Computed values

O vacancy with added 2 H near the interface of SiO2 on relaxed Si0.25Ge0.75(001), at a depth of 0.0 Å in amorphous SiO2 from interface 1 / HISS (remark: one site in one model; shallow levels aren't counted) / charge state with the lowest formation energy at every Fermi level in the Si0.25Ge0.75 gap: 0.00 e